First-principles data

We ran DD-PBE0 on Ga₃AlPAs₃ in No. 38 (biaxially strained by +1.5% in the (001) plane, cell otherwise fixed) and found that its computed band gap is 1.22 eV.
When ordered Sn₀.₃Si₀.₇ in No. 119 (biaxially strained by -1.5% in the (001) plane, cell otherwise fixed) is calculated with DFT (PBEsol), the lowest ω_opt(Γ) (< 0 if imaginary) is 21.28 cm-1.
When BiSb3STe5 in R3m is calculated with r2SCAN+rVV10, the formation energy is -0.17 eV atom⁻¹.
We ran r2SCAN+D3(BJ)-ATM on cubic KTO (remark: without LO-TO splitting) and found that its highest-frequency Γ mode without LO–TO splitting is 537 cm-1. As measured, it has a highest zone-centre phonon of 838 cm⁻¹ (cubic perovskite, 295 K, infrared reflectance).